First-principles data

diffusion of the pair of substitutional Cu and a vacancy on Al sites along the coincidence interface of Al3Sc(111) with O-terminated α-quartz SiO2(0001) (domain-matched at 3:4 surface unit cells, 30° twist, SiO2 carrying strains of 1.7% and 1.7%) was studied in DFT (PBEsol) (remark: the same calculation in r2SCAN missed its lab check; an idealized interface; a lower structure may exist), where its segregation energy from the same defect in bulk Al3Sc (negative if bound) equals -1.99 eV.